Calculated properties

Crystal  System  Functional  Distance from the Ru solute to the nearest W atom [Å]  QTAIM charge of the Ru solute [e]  Voronoi volume VV of solute Ru [Å^3]
bcc W Σ3 (112)[1-10] symmetric tilt grain boundary containing Ru solute  most stable site, one solute atom per 0.74 nm²  r2SCAN  2.69  -0.76  16.0